Formula, Symmetry, expt., Method, Result
Li2Ba3Au4, I4/mmm, -, r2SCAN, D_calc 8.24 g/cm^3; formation energy with respect to competing phases 20 meV atom⁻¹; E_coh 3.21 eV/atom; N(E_F) 0.62 per eV per atom
NaCl-type tin arsenide, -, -, r2SCAN, D_calc 6.76 g/cm^3; N(E_F) 0.31 per eV per atom
trigonal NiSi6, P-3m1, -, r2SCAN, D_calc 3.24 g/cm^3; formation energy with respect to competing phases 114 meV atom⁻¹; E_coh 4.70 eV/atom; N(E_F) 0.26 per eV per atom
Cs6W2MoO12, C2/c, -, r2SCAN, D_calc 5.17 g/cm^3; formation energy with respect to competing phases 12 meV atom⁻¹; E_coh 5.18 eV/atom
Cs2HgNiCl6, I4/mmm, -, r²SCAN+rVV10, D_calc 4.45 g/cm^3; formation energy with respect to competing phases 91 meV atom⁻¹; E_coh 3.01 eV/atom
monoclinic silver nitrate (AgNO3), C2/c, "AgNO3 (orthorhombic, Pbca): density = 4.35 g/cm³", r²SCAN+rVV10, D_calc 4.74 g/cm^3; E_coh 3.62 eV/atom
trigonal K3NaNi2O8, P-3m1, -, r²SCAN+U, D_calc 2.98 g/cm^3; formation energy with respect to competing phases 369 meV atom⁻¹
trigonal K2Ga2As2O7, P-3m1, -, r²SCAN+rVV10, D_calc 3.62 g/cm^3; formation energy with respect to competing phases 2 meV atom⁻¹; E_coh 4.49 eV/atom
CaBe3O4, P-62c, -, r2SCAN, D_calc 2.80 g/cm^3; E_coh 6.07 eV/atom
triclinic Sr8Al12O21Te2, P1, -, r2SCAN, D_calc 3.32 g/cm^3; formation energy with respect to competing phases 58 meV atom⁻¹; E_coh 5.83 eV/atom
hexagonal CaZn5, P6/mmm, -, r2SCAN, D_calc 5.97 g/cm^3; formation energy with respect to competing phases -24 meV atom⁻¹; E_coh 1.84 eV/atom; N(E_F) 0.31 per eV per atom
rhombohedral lithium hexafluorophosphate (LiPF6), R-3, -, r²SCAN+rVV10, D_calc 2.43 g/cm^3; E_coh 4.27 eV/atom
monoclinic Ga2Al(AsO4)3, C2, -, HSE06, D_calc 3.20 g/cm^3; formation energy with respect to competing phases 0 meV atom⁻¹
cubic ZrAgAl, F-43m, -, r2SCAN, D_calc 6.01 g/cm^3; formation energy with respect to competing phases 240 meV atom⁻¹; E_coh 4.18 eV/atom
K2LiCaAg, P4/nmm, -, r2SCAN, D_calc 1.83 g/cm^3; formation energy with respect to competing phases 56 meV atom⁻¹; E_coh 1.72 eV/atom; N(E_F) 0.64 per eV per atom
rhombohedral Cs4MgGe3Cl12, R3m, -, r²SCAN+rVV10, D_calc 3.51 g/cm^3; formation energy with respect to competing phases 25 meV atom⁻¹; E_coh 3.41 eV/atom
hexagonal ThAuSn, P63/mmc, -, r2SCAN, D_calc 11.95 g/cm^3; formation energy with respect to competing phases 65 meV atom⁻¹; E_coh 4.89 eV/atom; N(E_F) 0.64 per eV per atom
Zr3Mo3P2S, P-62m, -, PBE, D_calc 7.60 g/cm^3; formation energy with respect to competing phases 127 meV atom⁻¹; E_coh 6.20 eV/atom; N(E_F) 0.12 per eV per atom
monoclinic RbLiSnO2, C2/m, -, optB86b-vdW, D_calc 4.33 g/cm^3; formation energy with respect to competing phases 35 meV atom⁻¹
hexagonal ZrCuGa, P-6m2, -, r2SCAN, D_calc 7.53 g/cm^3; E_coh 4.65 eV/atom; N(E_F) 0.243 per eV per atom
cubic K2TaSbO6, P23, -, r2SCAN, D_calc 5.26 g/cm^3; formation energy with respect to competing phases 33 meV atom⁻¹; E_coh 5.25 eV/atom
Na3NbSeS3, R3m, -, r²SCAN+D3, D_calc 3.07 g/cm^3; formation energy with respect to competing phases 16 meV atom⁻¹
KLiGeS2, P21/m, -, r2SCAN, D_calc 2.51 g/cm^3; E_coh 3.53 eV/atom
cubic cobalt digermanide (CoGe2), Fm-3m, CoGe2 (face-centered orthorhombic): density = 7.5 g/cm³, r2SCAN, D_calc 7.72 g/cm^3; formation energy with respect to competing phases 62 meV atom⁻¹; E_coh 4.17 eV/atom; N(E_F) 0.42 per eV per atom
monoclinic RbAl3Te5, Cm, -, r²SCAN+rVV10, D_calc 4.21 g/cm^3; E_coh 3.42 eV/atom
tetragonal chromium sulfide bromide (CrSBr), P42/mmc, "CrSBr (Pmmn): density = 4.148 g/cm³ (single crystal, 100 K, single-crystal XRD)", r2SCAN, D_calc 4.18 g/cm^3; formation energy with respect to competing phases 35 meV atom⁻¹; E_coh 3.63 eV/atom
trigonal La2CF, P-3m1, -, PBEsol, D_calc 6.00 g/cm^3; N(E_F) 0.47 per eV per atom
karrooite (MgTi2O5), Cmcm, density = 3.58 g/cm³, r2SCAN, D_calc 3.66 g/cm^3; formation energy with respect to competing phases -2 meV atom⁻¹; E_coh 6.44 eV/atom
rhombohedral RbTlCl2, R-3m, -, r²SCAN+rVV10, D_calc 4.45 g/cm^3; E_coh 3.18 eV/atom
rhombohedral Lu2Cd3Sn3, R-3m, -, LDA, D_calc 9.93 g/cm^3; N(E_F) 0.43 per eV per atom
rhombohedral Sc2CS, R-3m, -, r²SCAN+rVV10, D_calc 3.67 g/cm^3; E_coh 6.39 eV/atom; N(E_F) 0.032 per eV per atom
orthorhombic S4Cl, Imm2, -, r²SCAN+rVV10, D_calc 2.07 g/cm^3; formation energy with respect to competing phases 68 meV atom⁻¹; E_coh 2.76 eV/atom